r2SCAN+rVV10 predicts that Bi<sub>2</sub>O<sub>2</sub>Se(103) deposited on MgB<sub>7</sub>(010) has a work per unit area to separate the interface into two free surfaces of 2.31 J m-2, a shortest nearest-neighbor distance across the interface of 1.41 angstrom and an interface dipole potential step ΔV of 0.697 eV.

r2SCAN+rVV10 gives Bi<sub>2</sub>OS<sub>2</sub>(001) deposited on As<sub>2</sub>Te<sub>3</sub>(100) a work per unit area to separate the interface into two free surfaces of 0.250 J m-2, a shortest nearest-neighbor distance across the interface of 3.46 angstrom and an interface dipole potential step ΔV of 0.102 eV.